Calculated properties

Q: What does ωB97M-V/SMD//B3LYP-D4 give for the fourth transition state in the aqueous cleavage of the Si-N bond of Si(NH2)2F-NHSiH3 (a cluster model of silicon nitride) by HF2⁻ (4 further explicit waters, etchant at 1 mol/L, associative path; at this point: H transfer)?
A: The Si-N WBO (bond to leaving group) is 0.52, the net atomic charge of the silicon centre from intrinsic atomic orbitals is 1.85 e and the IAO partial charge of the leaving nitrogen atom is -1.03 e.

Task: estimate the ωB97M-V/SMD//B3LYP-D4 result for the sixth intermediate in the aqueous cleavage of the Si-N bond of Si(NH2)F2-NH2 (a cluster model of silicon nitride) by water (helped by H3PO4) (3 further explicit waters, etchant at 1 mol/L, associative path; at this point: adduct).
Answer: Si-N WBO (bond to leaving group) 0.47, net atomic charge of the silicon centre from intrinsic atomic orbitals 1.89 e and IAO partial charge of the leaving nitrogen atom -0.76 e

Task: estimate the ωB97M-V/SMD//B3LYP-D4 result for the third intermediate in the aqueous cleavage of the Si-N bond of SiF3-N(SiH3)2 (a cluster model of silicon nitride) by two HF (3 further explicit waters, etchant at 1 mol/L, its parts already together, associative path; at this point: adduct).
Answer: Si-N WBO (bond to leaving group) 0.42, net atomic charge of the silicon centre from intrinsic atomic orbitals 1.97 e, IAO partial charge of the leaving nitrogen atom -1.09 e and WBI of the newly formed Si–O bond 0.42

Task: estimate the ωB97M-V/SMD//B3LYP-D4 result for the first intermediate in the aqueous cleavage of the Si-N bond of SiF3-NH2 (a cluster model of silicon nitride) by F⁻ (3 further explicit waters, etchant at 1 mol/L, associative path; at this point: adduct).
Answer: Si-N WBO (bond to leaving group) 0.77, net atomic charge of the silicon centre from intrinsic atomic orbitals 2.00 e and IAO partial charge of the leaving nitrogen atom -1.03 e

Q: What does ωB97M-V/SMD//B3LYP-D4 give for the intermediate in the aqueous cleavage of the Si-N bond of Si(OSiH3)3-NHSiH3 (a cluster model of silicon oxynitride) by HF with H3O⁺ (3 further explicit waters, etchant at 1 mol/L, its parts already together, associative path; at this point: adduct)?
A: The Si-N WBO (bond to leaving group) is 0.44, the net atomic charge of the silicon centre from intrinsic atomic orbitals is 1.88 e, the IAO partial charge of the leaving nitrogen atom is -0.92 e and the WBI of the newly formed Si–F bond is 0.49.

Q: What does ωB97M-V/SMD//B3LYP-D4 give for the second intermediate in the aqueous cleavage of the Si-N bond of Si(NH2)2(OH)-NHSiH3 (a cluster model of silicon nitride) by acetic acid (3 further explicit waters, etchant at 1 mol/L, associative path; at this point: adduct)?
A: The Si-N WBO (bond to leaving group) is 0.75, the net atomic charge of the silicon centre from intrinsic atomic orbitals is 1.77 e and the IAO partial charge of the leaving nitrogen atom is -1.18 e.

Task: estimate the ωB97M-V/SMD//B3LYP-D4 result for the first intermediate in the aqueous cleavage of the Si-N bond of Si(OPO(OH)2)(OH)2-NHSiH3 (a cluster model of nitride in phosphoric acid) by F⁻ (3 further explicit waters, etchant at 1 mol/L, associative path; at this point: adduct).
Answer: Si-N WBO (bond to leaving group) 0.71, net atomic charge of the silicon centre from intrinsic atomic orbitals 1.87 e, IAO partial charge of the leaving nitrogen atom -1.18 e and WBI of the newly formed Si–F bond 0.49

Task: estimate the ωB97M-V/SMD//B3LYP-D4 result for the first transition state in the aqueous cleavage of the Si-N bond of Si(NH2)2F-NHSiH3 (a cluster model of silicon nitride) by F⁻ (3 further explicit waters, etchant at 1 mol/L, associative path; at this point: Si-O forms and H transfer).
Answer: Si-N WBO (bond to leaving group) 0.72, net atomic charge of the silicon centre from intrinsic atomic orbitals 1.80 e, IAO partial charge of the leaving nitrogen atom -1.20 e and Wiberg index of the developing Si···O bond 0.26

Q: What does ωB97M-V/SMD//B3LYP-D4 give for the first transition state in the aqueous cleavage of the Si-N bond of Si(OH)3-NHSiH3 (a cluster model of silicon nitride) by F⁻ (3 further explicit waters, etchant at 1 mol/L, associative path; at this point: Si-F forms)?
A: The Si-N WBO (bond to leaving group) is 0.72, the net atomic charge of the silicon centre from intrinsic atomic orbitals is 1.86 e, the IAO partial charge of the leaving nitrogen atom is -1.18 e and the Wiberg index of the developing Si···F bond is 0.21.

Task: estimate the ωB97M-V/SMD//B3LYP-D4 result for the fourth transition state in the aqueous cleavage of the Si-N bond of Si(NH2)F2-NH2 (a cluster model of silicon nitride) by acid hydrolysis with H3O⁺ (3 further explicit waters, etchant at 1 mol/L, associative path; at this point: Si-O forms).
Answer: Si-N WBO (bond to leaving group) 0.49, net atomic charge of the silicon centre from intrinsic atomic orbitals 1.93 e, IAO partial charge of the leaving nitrogen atom -0.76 e and Wiberg index of the developing Si···O bond 0.16

Task: estimate the ωB97M-V/SMD//B3LYP-D4 result for the sixth transition state in the aqueous cleavage of the Si-N bond of Si(NHSiH3)3-NH2 (a cluster model of silicon nitride) by HF with H3PO4 (3 further explicit waters, etchant at 1 mol/L, its parts already together, associative path; at this point: Si-N breaks).
Answer: Si-N WBO (bond to leaving group) 0.10, net atomic charge of the silicon centre from intrinsic atomic orbitals 1.81 e and IAO partial charge of the leaving nitrogen atom -0.85 e

Q: What does ωB97M-V/SMD//B3LYP-D4 give for the first transition state in the aqueous cleavage of the Si-N bond of Si(OH)3-NH2 (a cluster model of silicon nitride) by water (helped by H3PO4) (3 further explicit waters, etchant at 1 mol/L, associative path; at this point: Si-O forms)?
A: The Si-N WBO (bond to leaving group) is 0.55, the net atomic charge of the silicon centre from intrinsic atomic orbitals is 1.91 e, the IAO partial charge of the leaving nitrogen atom is -0.78 e and the Wiberg index of the developing Si···O bond is 0.08.